First-principles data

With r²SCAN+rVV10, we obtain for the Ag(001)/GaN(10−10) interface an interlayer distance at the interface of 2.20 angstrom.
With r²SCAN+rVV10, we obtain for Mo(110) on RuO2(101) (rutile structure) an interlayer distance at the interface of 1.33 angstrom.
With r²SCAN+rVV10, we obtain for RuAl(110) on Pt2Si(112) (ThH2 structure) an interlayer distance at the interface of 2.05 angstrom.
With r²SCAN+rVV10, we obtain for Ir(001) on KBr(110) (rock salt structure) an interlayer distance at the interface of 2.26 angstrom.